DFT results

layer of atomically adsorbed N on θ-CuAl2(101) terminated by both Al and Cu, in-plane cell area 1.41 nm²; optB88-vdW//rev-vdW-DF2 (remark: not checked against measurements; the surface itself rearranges); mean formation energy per adsorbate at 0.7 per nm², against N2(g) -1.42 eV; mean formation energy per adsorbate at 4.3 per nm², against N2(g) -1.33 eV; mean formation energy per adsorbate at 6.4 per nm², against N2(g) -1.23 eV
adlayer of Cp on Al-terminated D023-ZrAl3(110), in-plane cell area 2.45 nm²; r²SCAN+rVV10//rev-vdW-DF2 (remark: not checked against measurements); E_f per adsorbate at 0.4 nm⁻² (average, referenced to CH4(g) and H2(g)) 5.60 eV; E_f per adsorbate at 0.8 nm⁻² (average, referenced to CH4(g) and H2(g)) 5.60 eV; E_f per adsorbate at 2.0 nm⁻² (average, referenced to CH4(g) and H2(g)) 5.64 eV; E_f per adsorbate at 2.4 nm⁻² (average, referenced to CH4(g) and H2(g)) 5.70 eV; E_f per adsorbate at 2.9 nm⁻² (average, referenced to CH4(g) and H2(g)) 5.77 eV; E_f per adsorbate at 3.3 nm⁻² (average, referenced to CH4(g) and H2(g)) 5.89 eV